Simulation summary

compound & symmetry & experimental value & functional & theoretical VBM–CBM gap [eV] \\
\hline
Lu1 O4 P1 & Cmcm, no. 63 & Lu1 O4 P1 (I41/amd): band gap = 8.27 eV (approximate value) & HSE06 & 7.68 \\